Calculated properties

When Na2Si2O5 (Pna21) is calculated with r2SCAN, the VB1–VB2 splitting is 0.00 eV.
When silicon diselenide (P-4m2) is calculated with r2SCAN+rVV10, the VB1–VB2 splitting is 1.61 eV.